Computed values

RPBE//PBE0-D3(BJ) run on gas-phase reaction MoCp2Cl2 → MoCp2Cl + Cl (remark: not checked against measurements) finished: enthalpy change for the reaction at 298 K = 252.9 kJ mol⁻¹
PBE0-D3(BJ)//ωB97X-D3(BJ) run on exchange reaction GeCl4(g) + Zn(C2H5)2(g) → GeCl3CH2CH3(g) + Zn(C2H5)Cl(g) (remark: not checked against measurements) finished: molar reaction enthalpy ΔrH at T = 298 K = -125.4 kJ mol⁻¹
PBE0-D3(BJ)//ωB97X-D3(BJ) run on gas-phase reaction SiCl3(CH2CH2CH3) + Si(OH)(NH2)3 → Si(NH2)3(OSiCl2(CH2CH2CH3)) + HCl, second reactant: a molecular model of a silanol on nitride; surface modeled: silicon nitride (remark: not checked against measurements) finished: molar reaction enthalpy ΔrH at T = 298 K = -37.8 kJ mol⁻¹
CCSD(T)//ωB97X-D3(BJ) run on gas-phase reaction between TaF5 and atomic H yielding TaF4 and HF by abstraction (remark: the same calculation in ωB97M-V missed its lab check on transition metals' reaction enthalpies; strong spin-orbit coupling is left out) finished: molar reaction enthalpy ΔrH at T = 298 K = 14.3 kJ mol⁻¹